DFT results

[DFT-r2SCAN] Cu substituting for Mo at the coincidence interface of tetragonal MoSi2(110) with Si-terminated 3C-SiC(111), substituting on the most compressed Mo site, one solute atom per 0.71 nm², matched at 4:9 surface cells, rotated by 0.1°, SiC strained by -2% and -2.3% (remark: not checked against measurements; an idealized interface, with no sites tried inside the SiC): solute binding energy relative to a substitutional site in bulk MoSi2, negative if bound = -0.09 eV
[ωB97M-V/C-PCM//B3LYP-D4] aqueous F⁻/NH4⁺ cleavage of the Ge–Ge bond in GeH(OH)2–GeH3, a cluster model for germanium, explicit solvation by 3 extra waters, 1 molar etchant in preassociated form, direct channel, not via an adduct (remark: this method missed its lab check; ωB97M-V's barriers for Ge and SiGe are far above those from measured etch rates): activation free energy at 25 °C (largest rise from the reactants or any earlier minimum) = 114.4 kJ/mol, log10(k_Eyring/s⁻¹) per bond at 25 °C with 1 mol/L pre-associated etchant = -7.2